Calculated properties

Calculations on VNiRhPt in I-4m2 with r²SCAN yield a formation energy of -0.43 eV atom⁻¹.
With r²SCAN, we obtain for Ca<sub>2</sub>LaAu<sub>6</sub> in P6/mmm an ε″ (interband, 0.5 eV) of 71, an ε″ (interband, 0.75 eV) of 24, an ε″ (interband, 1 eV) of 13, an ε″ (interband, 1.25 eV) of 12, an ε″ (interband, 1.5 eV) of 12 and an ε″ (interband, 2 eV) of 11.